| Compound | Symmetry | Theory | Birefringence at 589 nm, if that lies below the direct gap | Refractive index at 589 nm, if that lies below the direct gap |
|---|---|---|---|---|
| β-CuNb2O6 | - | r²SCAN+U with independent particles and r²SCAN+U's gap, at 589 nm | 0.105 | 2.57 |
| tetragonal GeHfO4 | I4_1/a, tetragonal | r²SCAN with independent particles and HSE06's gap, at 589 nm | 0.051 | 2.03 |
| orthorhombic Ba2In2O5 | Ima2, orthorhombic | r²SCAN with independent particles and HSE06's gap, at 589 nm | 0.094 | 2.06 |
| monoclinic B2O6Pb3 | C2/m, monoclinic | r²SCAN with independent particles and HSE06's gap, at 589 nm | 0.137 | 2.07 |
| Pb(C3H2O2N3)Br·H2O | Pna21 | r²SCAN with independent particles and HSE06's gap, at 589 nm | 0.115 | 1.84 |
| monoclinic Al2Ga4O9 | C2/m, monoclinic | r²SCAN with independent particles and HSE06's gap, at 589 nm | 0.020 | 1.82 |
| Zn2GaO2N | Cmc21 | r²SCAN with independent particles and HSE06's gap, at 589 nm | 0.037 | 2.14 |
| rutile O2Ti | - | r²SCAN with independent particles and HSE06's gap, at 589 nm | 0.211 | 2.56 |
| ZrSnO4 | Cmmm | r²SCAN with independent particles and HSE06's gap, at 589 nm | 0.120 | 2.03 |
| monoclinic Al2Se5 | C2/m, monoclinic | r²SCAN with independent particles and HSE06's gap, at 589 nm | 1.709 | 3.49 |
| trigonal AlKMo2O8 | P-3m1, trigonal | r²SCAN with independent particles and HSE06's gap, at 589 nm | 0.037 | 1.85 |
| monoclinic ClCrLaO4 | C2/m, monoclinic | r²SCAN+U with independent particles and r²SCAN+U's gap, at 589 nm | 0.227 | 2.33 |
| cubic double perovskite AlO6Sr2Ta | - | r²SCAN with independent particles and HSE06's gap, at 589 nm | 0.000 | 2.01 |
| α-cristobalite GeO2 | P41212 | r²SCAN with independent particles and HSE06's gap, at 589 nm | 0.032 | 1.66 |
| orthorhombic LiNbRb2S4 | Fddd, orthorhombic | r²SCAN+rVV10 with independent particles and HSE06's gap, at 589 nm | 0.095 | 2.17 |
| dolomite-type B2BaO6Ti | R-3, rhombohedral | r²SCAN with independent particles and HSE06's gap, at 589 nm | 0.124 | 1.92 |
| rhombohedral AlCOY | R-3m, rhombohedral | r²SCAN with independent particles and HSE06's gap, at 589 nm | 0.174 | 2.89 |
| trigonal AsNiO3 | P-31m, trigonal | r²SCAN+U with independent particles and r²SCAN+U's gap, at 589 nm | 0.220 | 2.19 |
| orthorhombic ordered Sc0.25Al0.75N | Pmn2_1, orthorhombic | r²SCAN with independent particles and HSE06's gap, at 589 nm | 0.018 | 2.17 |
| trigonal Al2O9V4 | P-3c1, trigonal | r²SCAN with independent particles and HSE06's gap, at 589 nm | 2.094 | 3.48 |
| monoclinic Ca2MnO6W | P2_1/c, monoclinic | r²SCAN+U with independent particles and r²SCAN+U's gap, at 589 nm | 0.055 | 2.45 |
| Y3GaO6 | Cmc21 | r²SCAN with independent particles and HSE06's gap, at 589 nm | 0.035 | 1.94 |
| monoclinic O5Ta2 | C2, monoclinic | r²SCAN with independent particles and HSE06's gap, at 589 nm | 0.288 | 2.34 |